| crystal | system | theory | shortest distance from the central sulfur atom to a ligand fluorine atom [Å] | maximum S–F distance (central atom to ligand) [Å] | S–Br distance [Å] | smallest Br–S–F bond angle [degrees] | maximum Br-S-F angle [degrees] | min ∠F-S-F [degrees] |
|---|---|---|---|---|---|---|---|---|
| gaseous SF5Br⁺ | doublet, cation of: bromopentafluorosulfur | ωB97X-D3(BJ) | 1.511 | 1.548 | 2.589 | 83 | 180 | 89 |